Calculated properties

homogeneous gas reaction NiCl2 + CH3 → NiCl + CH3Cl (abstraction route) by transition-state theory with Eckart tunneling on ωB97M-V//ωB97X-D3(BJ) (remark: not checked against measurements; overstated, as the saddle lies below the reactants) -> log10 of the bimolecular rate constant in cm³/(molecule·s) at 100 °C (high-pressure limit) -9.4, log10 of the bimolecular rate constant in cm³/(molecule·s) at 200 °C (high-pressure limit) -9.6, log10 of the bimolecular rate constant in cm³/(molecule·s) at 300 °C (high-pressure limit) -10.1, log10 of the bimolecular rate constant in cm³/(molecule·s) at 400 °C (high-pressure limit) -10.4
gaseous BiF5, name: bismuth pentafluoride by ωB97X-D3(BJ) -> distance from central Bi to ligand F 1.955 Å, smallest fluorine–bismuth–fluorine angle 90 degrees, ∠(F–Bi–F)_max 180 degrees
isolated neutral Be–Pd diatomic system, lowest state found, referenced to the free atoms by scalar-relativistic PBE0 (remark: not checked against measurements) -> pair potential V(r) at r = 1.5 Å -0.337 eV, pair potential V(r) at r = 1.6 Å -1.381 eV
unimolecular decomposition of SiF(NH2)2(g) to Si(NH2)2(g) and F(g) by CCSD(T)//ωB97X-D3(BJ) (remark: not checked against measurements) -> bond dissociation energy at 0 K 4.54 eV
W(110) with adsorbed AlH3F by rev-vdW-DF2 (remark: this method missed its lab check) -> ΔEf (vs. Al(s), HF(g), H2(g)) -4.26 eV
a-InGaZnO4 model prepared by cooling at 3 K/ps, O atom (bonded to 1 In, 2 Ga and 1 Zn; 2.90 Å from the defect) at an O vacancy (charge +2; the missing O was bonded to 1 In, 1 Ga and 1 Zn; nearest metals Zn at 2.3 Å, Zn at 2.8 Å, Ga at 3.0 Å, Ga at 3.0 Å and In at 3.2 Å) by HSE06 on r2SCAN geometries (remark: such values missed their lab check; a learned potential made the glass; the sign means little, as η is near 1) -> ¹⁷O quadrupole coupling constant (C_Q) -2.89 MHz
a-SiO2 slab with 4.1 surface OH per nm², reaction O-H* + RuO4 → O-RuO3(OH)* at a full inhibitor layer of trimethoxy(phenyl)silane (bound by SiPh(OMe)3 + H* → SiC8H11O2* + CH4O; 2.1 per nm²), less one molecule per cell,, 1.45 nm² supercell by r2SCAN+rVV10 (remark: not checked against measurements; a lower path may exist; one patch of a glass that a learned potential made; the reference layer relaxed to a lower form; the slab has a lower form) -> ΔE‡ relative to the separated reactants 0.91 eV, activation barrier relative to the adsorbed state 1.51 eV, increase in TS energy caused by the inhibitor, relative to the uninhibited surface, each at its best site 0.27 eV
β-Si3N4(0001) with 6.0 NH2 and 6.0 NH per nm², etch step (*N)2(*NH)SiF + CHF3(g) → (*N)2SiF2 + *NH(CHF2) (CHF3 breaking the Si-N back bond (to *NH)), 1.50 nm² cell by transition-state theory on r2SCAN+rVV10 (remark: this method missed its lab check on barriers) -> log10 of the gas-surface reaction rate per open site in s⁻¹ at 1 Torr and 25 °C, gas phase as the initial state -68.0, log10 of the gas-surface reaction rate per open site in s⁻¹ at 1 Torr and 250 °C, gas phase as the initial state -38.7, log10 of the gas-surface reaction rate per open site in s⁻¹ at 1 Torr and 600 °C, gas phase as the initial state -22.9, common logarithm of the elementary-step rate constant in s⁻¹ at 25 °C, referenced to the adsorbed state -63.1, common logarithm of the elementary-step rate constant in s⁻¹ at 250 °C, referenced to the adsorbed state -31.5, common logarithm of the elementary-step rate constant in s⁻¹ at 600 °C, referenced to the adsorbed state -14.6